Simulation summary

Cu2Mo3TeS4 (space group P6/mmm) / r²SCAN / energy of formation: -0.2 eV per atom
Cu3CdSbS5 (space group C2221) / r2SCAN+rVV10 / net moment: 0.0 μB per atom
Cu2GeSb2S6 (space group I-42m) / HSE / calculated least direct gap: 1.95 eV / calculated band gap with spin-orbit coupling: 1.65 eV
W3Si4 (space group I4/mmm) / r²SCAN / density: 11.46 g/cm³ / energy above competing phases: -3 meV/atom / cohesive energy: 6.35 eV/atom / states at Fermi level: 0.15 per eV per atom
TiAgAu2P5 (space group Pm) / r2SCAN+rVV10 / volume: 17 Å³ per atom
NbPdS3 (space group Pm) / r2SCAN+rVV10 (remark: the magnetic order is undecided) / net moment: 0.0 μB per atom
NbAsO3 (space group P2_1/m) / r2SCAN+rVV10 / energy of formation: -2.2 eV per atom
LiFeCr4S8 (space group F-43m), start: HSE06 / G0W0 from HSE06 / band gap by G0W0 from HSE06: 1.77 eV / least direct gap within one spin by G0W0 from HSE06: 2.04 eV / splitting of the conduction edge between the spins by G0W0 from HSE06: 1.22 eV / splitting of the valence edge between the spins by G0W0 from HSE06: 0.09 eV
CuCoVO4 (space group R3) / r2SCAN+U+rVV10 / energy of formation: -1.6 eV per atom
Pt3C (space group C2/m), no spin / r²SCAN / density: 17.40 g/cm³ / cohesive energy: 6.10 eV/atom / states at Fermi level: 0.787 per eV per atom
SrZnSb3 (space group P4/nmm) / r²SCAN / calculated band gap: 0.0 eV
NiSc2SbO6 (space group P1) / r2SCAN+U+rVV10 / energy above competing phases: 48 meV/atom
La2CoSb3 (space group P-1) / r2SCAN+rVV10 / largest atomic moment: 1.67 μB / magnetisation: 0.00 T / size of the spin polarisation at Fermi level: 0.00 % / lead of parallel spins over the best other order: -89 meV per magnetic atom
Ba2CaPb2Sn4 (space group C2/m) / r2SCAN+rVV10 / net moment: 0.0 μB per atom
Ni2Pd7Sb (space group C2/m), (311) surface / r²SCAN / surface energy: 1.3 J/m²
Ca2SBr2 (space group R-3m) / r²SCAN / density: 3.09 g/cm³ / energy above competing phases: 10 meV/atom / cohesive energy: 4.32 eV/atom